Compound, Case, Theory, Remark, Result
"O-transfer step from adsorbed CF3C(O)O to the Ir(100) surface, CF3C(O)O* → CF3CO* + O*", -, r²SCAN+rVV10//rev-vdW-DF2, the same calculation in rev-vdW-DF2 missed its lab check, activation energy (Ea) relative to the adsorbed reactant state 0.50 eV
the reaction SiH(CH3)3* → SiH(CH3)2* + CH3* on Ru(0001) precovered with 3.1 Me-amd per nm², "1.59 nm² cell, Me-amd: N,N'-dimethylacetamidinate", RPBE//rev-vdW-DF2, "the barrier may be too high, as the path starts above the reactants' lowest state; the barrier may be too low, as DFT didn't follow the whole path; the reactant is unbound in this method, so this means little", activation energy (Ea) relative to the adsorbed reactant state 3.55 eV
reaction Rh(EtCp)(cod)* → Rh(cyclo[C(CHCH3)CHCHCHCH])(cod)* + H* on Rh(211) precovered with 1.1 (EtCp) per nm², "1.78 nm² cell, cod: 1,5-cyclooctadiene", RPBE//rev-vdW-DF2, "an adsorbate's ring lies on the surface, and has nearly left its metal; the reactant is unbound in this method, so this means little", activation energy (Ea) relative to the adsorbed reactant state 2.00 eV
"SiH3N(CH3)2* dissociation to SiH2N(CH3)2* + H* over Si-precovered, Si-terminated Mo3Si(110) (8.9 adatoms/nm²)", 1.35 nm² cell, optB88-vdW//rev-vdW-DF2, the same calculation in rev-vdW-DF2 missed its lab check on clean surfaces' barriers, "activation energy (Ea) relative to the adsorbed reactant state 0.53 eV; apparent activation barrier, referenced to the gas-phase reactant -0.39 eV"
surface reaction SiH4_ad → SiH3_ad + H_ad on Si-terminated MoSi2(112) (tetragonal phase) in the presence of 16.9 coadsorbed F per nm², 1.24 nm² cell, RPBE//rev-vdW-DF2, "the surface itself rearranges; the layer has a lower arrangement that the search missed; the layer rearranges into a higher form than its reference, and a lower one may exist; may include a further rebuilding of the surface; the reactant is unbound in this method, so this means little", activation energy (Ea) relative to the adsorbed reactant state 2.36 eV
reaction Al(C2H5)3I* → Al(C2H5)2I* + C2H5* on Al/Cu-terminated θ-CuAl2(101), -, optB88-vdW//rev-vdW-DF2, "the same calculation in rev-vdW-DF2 missed its lab check; the surface itself rearranges; the barrier may be too low, as DFT didn't follow the whole path", activation energy (Ea) relative to the adsorbed reactant state 0.54 eV
reaction Al(acac)* → Al* + acac* on Al-terminated Ni2Al3(10-11), acac: acetylacetonate, RPBE//rev-vdW-DF2, -, activation energy (Ea) relative to the adsorbed reactant state 0.87 eV
reaction Ni(dmap)2* → Ni(CH3N(CH3)CHCH(CH3)O)(dmap)* + H* on Ni/Si-terminated NiSi(111) precovered with 3.9 CH3 per nm², "1.54 nm² cell, dmap: 1-dimethylamino-2-propoxide", optB88-vdW//rev-vdW-DF2, "the same calculation in rev-vdW-DF2 missed its lab check on clean surfaces' barriers; a bond is so stretched that an adsorbate may be little more than its pieces; the layer rearranges into a higher form than its reference, and a lower one may exist", activation energy (Ea) relative to the adsorbed reactant state 2.16 eV
reaction ZrCpCl3* → ZrCl3* + (Cp)* on Al-terminated D023-ZrAl3(110), -, r²SCAN+rVV10//rev-vdW-DF2, the same calculation in rev-vdW-DF2 missed its lab check; DFT didn't follow the whole path, "activation energy (Ea) relative to the adsorbed reactant state 1.47 eV; apparent activation barrier, referenced to the gas-phase reactant -0.26 eV"
SiH3CH3* dissociation to SiH2CH3* + H* on the (111) face of Si-terminated CoSi2 carrying 0.7 diisopropyl-diazabutadiene per nm², "1.49 nm² cell, iPr-dad: 1,4-diisopropyl-1,4-diazabutadiene", optB88-vdW//rev-vdW-DF2, the same calculation in rev-vdW-DF2 missed its lab check on clean surfaces' barriers; DFT didn't follow the whole path; an earlier saddle may be higher, activation energy (Ea) relative to the adsorbed reactant state 0.24 eV; reverse activation energy relative to the separately adsorbed products 0.96 eV
reaction Al(EtCp)Cl2* → Al(EtCp)Cl* + Cl* on Al/Ru-terminated RuAl(110), -, rev-vdW-DF2, "this method missed its lab check; an adsorbate's ring lies on the surface, and has nearly left its metal", activation energy (Ea) relative to the adsorbed reactant state 0.41 eV
elementary step MoO2Cl2* → MoO2Cl* + Cl* on Si-covered Mo(321) with 5.4 preadsorbed Si atoms per nm², 1.11 nm² cell, optB88-vdW//rev-vdW-DF2, "the same calculation in rev-vdW-DF2 missed its lab check on clean surfaces' barriers; it may split as it lands; the barrier may be too high, as the path starts above the reactants' lowest state", activation energy (Ea) relative to the adsorbed reactant state 0.59 eV
the reaction Al(C2H5)2(EtCp)* → Al(C2H5)2* + (EtCp)* on Al-terminated NiAl(100), -, r²SCAN+rVV10//rev-vdW-DF2, "the same calculation in rev-vdW-DF2 missed its lab check; an adsorbate's ring lies on the surface, and has nearly left its metal", activation energy (Ea) relative to the adsorbed reactant state 0.61 eV
reaction Al(CH3CH(CH2)CH3)3* → Al(CH3CH(CH2)CH3)2* + CH3CH(CH2)CH3* on Al/Sc-terminated Al3Sc(111) precovered with 2.0 acac per nm², "2.03 nm² cell, acac: acetylacetonate", r²SCAN+rVV10//rev-vdW-DF2, "the same calculation in rev-vdW-DF2 missed its lab check on clean surfaces' barriers; the layer rearranges into a higher form than its reference, and a lower one may exist", "activation energy (Ea) relative to the adsorbed reactant state 0.42 eV; apparent activation barrier, referenced to the gas-phase reactant -0.51 eV"
dissociation of adsorbed cyclo[CH2CH2CH2CH2CH2CH2CHCH] into adsorbed cyclo[CH2CH2CH2CHCH2CH2CHCH] and adsorbed H on the Al/Cu-terminated η2-CuAl(001) slab (axis convention b < c < a), -, optB88-vdW//rev-vdW-DF2, the same calculation in rev-vdW-DF2 missed its lab check, "activation energy (Ea) relative to the adsorbed reactant state 2.21 eV; apparent activation barrier, referenced to the gas-phase reactant 0.68 eV"
reaction NiCp(NO)* → Ni(cyclo[CCHCHCHCH])(NO)* + H* on Si-terminated NiSi2(111) precovered with 15.6 Si per nm², 1.15 nm² cell, optB88-vdW//rev-vdW-DF2, the same calculation in rev-vdW-DF2 missed its lab check on clean surfaces' barriers; the surface itself rearranges, "activation energy (Ea) relative to the adsorbed reactant state 2.08 eV; apparent activation barrier, referenced to the gas-phase reactant 0.31 eV; TS energy shift, covered minus clean surface, gas-referenced 0.71 eV"
reaction AlH2(iPr-amd)* → AlH2* + iPr-amd* on Co(0001), "iPr-amd: N,N'-diisopropylacetamidinate", rev-vdW-DF2, "this method missed its lab check; only an estimate, as no saddle converged; a reactant or product has no intact minimum; further bonds break past the saddle", "activation energy (Ea) relative to the adsorbed reactant state 1.30 eV; apparent activation barrier, referenced to the gas-phase reactant -0.84 eV"
reaction TaCp(CO)4* → TaCp(CO)3* + CO* on N-terminated ε-TaN(10-11), -, r²SCAN+rVV10//rev-vdW-DF2, the same calculation in rev-vdW-DF2 missed its lab check, "activation energy (Ea) relative to the adsorbed reactant state 0.60 eV; apparent activation barrier, referenced to the gas-phase reactant -3.79 eV"
the reaction Si3H8* → SiH3SiH2SiH2* + H* on Si-terminated tetragonal WSi2(112) precovered with 4.8 CH3 per nm², 1.24 nm² cell, r²SCAN+rVV10//rev-vdW-DF2, the same calculation in rev-vdW-DF2 missed its lab check on clean surfaces' barriers, "activation energy (Ea) relative to the adsorbed reactant state 0.80 eV; reverse activation energy relative to the separately adsorbed products 0.90 eV; apparent activation barrier, referenced to the gas-phase reactant 0.41 eV; TS energy shift, covered minus clean surface, gas-referenced 0.66 eV"
AlH2(Cp)* → AlH2* + (Cp)* on Al/Rh-terminated RhAl(110), -, rev-vdW-DF2, "this method missed its lab check; an adsorbate's ring lies on the surface, and has nearly left its metal", activation energy (Ea) relative to the adsorbed reactant state 0.35 eV
reaction W((CH3)3CN)* → W(CH3C(CH2)(CH3)N)* + H* on W(110), -, rev-vdW-DF2, "this method missed its lab check; a bond is so stretched that an adsorbate may be little more than its pieces; a ligand is bound by another atom than usual; the barrier may be too low, as DFT didn't follow the whole path", activation energy (Ea) relative to the adsorbed reactant state 0.68 eV